DFT results

the RPA on a second structure type (on r2SCAN's orbitals) run on rock-salt tin antimonide finished: relative energy of the zincblende structure in the random-phase approximation = 321 meV atom⁻¹, absolute RPA energy difference from the zinc-blende structure = 321 meV atom⁻¹